First-principles data

GaP (gallium(III) phosphide), Rh substituting for Ga, M_tot = 0 μ_B at q = +2, M_tot = 1 μ_B at q = +1; r2SCAN (remark: one charge would lose its carrier to a band; such energies were too low in their lab check); vertical photoluminescence energy for electron capture at charge +2 1.69 eV; vertical absorption energy for exciting a valence band electron to the defect at charge +2 0.15 eV